Simulation summary

According to r²SCAN+rVV10, a surface F atom (bonded to 2 Hf, and to Hf of the adsorbate; 2.0 Å below the adsorbate-free surface's top heavy atom) beside intact adsorbed Hf(NMe2)4 on HfO2 (amorphous, 6.7 surface F per nm²) (coverage 0.84 per nm²) (remark: one small patch, and a learned potential made the glass; the surface is metastable, as it has a lower form) has a minimum F–Hf bond length of 2.13 Å, a F-Hf bond length (max) of 2.64 Å and a bond length between surface F and adsorbate Hf of 2.24 Å.